Computed values

According to r2SCAN meta-GGA, Ir impurity in tungsten monocarbide (WC) (P-6m2) (rich limits from the elemental reference phases or the onset of spontaneous vacancy formation, neglecting secondary compound phases) (remark: this method missed its lab check) has a W-rich equilibrium activation enthalpy of diffusion via V_W, with its most stable site as the zero of energy of 10.14 eV and an equilibrium E<sub>a</sub> for W-vacancy-assisted diffusion from the ground-state site, C-rich of 9.68 eV.
At the optB86b-vdW on r²SCAN geometries level, dissolved Sn in W2C (P-31m) (rich limits set by the pure elements or spontaneous vacancies, ignoring other compounds) (remark: the same calculation in r2SCAN missed its lab check; this route is in doubt) shows a W-rich equilibrium activation enthalpy of diffusion via V_W, with its most stable site as the zero of energy of 3.99 eV and an equilibrium E<sub>a</sub> for W-vacancy-assisted diffusion from the ground-state site, C-rich of 3.91 eV.